Calculated properties

NiNa₂Se₂ (space group Cmc2₁) by r2SCAN meta-GGA -> E above hull 19 meV/atom, cohesive energy of the solid 3.25 eV atom⁻¹, density 4.11 g/cc